DFT results

[r2SCAN+rVV10] orthorhombic Fe3GaGe2 (#65): electronic density of states near the Fermi level (within about 0.4 eV) = 0.445 states/eV per atom, spin polarization P close to the Fermi level = -17.52 %, largest local spin magnetic moment μ_spin = 2.231 μ_B
[EAM (force field)] tetragonal TaPt (#129) (remark: doubtful: it relaxed to a cell whose proportions differ from the given one's by over 8%): bulk modulus K = 191 GPa